First-principles data

compound	symmetry	case	theory	remark	result
As-doped ZnSe (F-43m, 6.25% of Se sites substituted, 1.4×10²¹ cm⁻³)	-	periodic dopants in charge state q = 0, undoped lattice parameters from r2SCAN, w/o SOC	TASK on r²SCAN geometries	not checked against measurements	E_V − E_F 0.158 eV; depth of the Fermi level below the CBM 2.794 eV
rutile SnO2	-	Sn-site Bi (Bi_Sn), energetically preferred configuration in each charge state	HSE06	not checked against measurements	V_rel (q = 0) 9.0 Å^3
the gas-phase dissociation AsH2(NiPr2) → AsH(NiPr2) + H	-	-	r²SCAN-D4//ωB97X-D3(BJ)	not checked against measurements	BDE(0 K) 2.63 eV
Si2N2O	Cmc21	interstitial Ag, in the lowest form on its migration path	HSE06	not checked against measurements	V_rel (q = 0) 9.9 Å^3